Within DFT-HSE06, the Te<sub>Si</sub>-Te<sub>Si</sub> associate in diamond cubic silicon [Fd-3m, #227] (charge +1, spin 1/2, about C3v symmetry, nucleus: Si with 4 Si at 2.35 to 2.36 Å, 4.49 Å from the atom with the most spin, mean of 3 alike) (remark: probably depends on the cell's size; the isotropic part lacks core polarization) is found to have a principal ²⁹Si hyperfine value (smallest in size) of -18.0 MHz, a principal ²⁹Si hyperfine value (middle in size) of -18.1 MHz and a principal ²⁹Si hyperfine value (largest in size) of -18.8 MHz. A defect pair of a vanadium atom occupying a Si lattice site and a vacant C site in 4H-silicon carbide (4H polytype, charge -2, spin 1/2, on the hexagonal site of C and the quasi-cubic site of Si, about Cs symmetry, nucleus: Si with 3 C at 1.91 to 1.92 Å and 1 V at 2.49 Å, 2.49 Å from the atom with the most spin) was studied in DFT-HSE06 (remark: the isotropic part lacks core polarization), where its principal ²⁹Si hyperfine value (smallest in size) equals 124 MHz, its principal ²⁹Si hyperfine value (middle in size) equals 126 MHz and its principal ²⁹Si hyperfine value (largest in size) equals 156 MHz.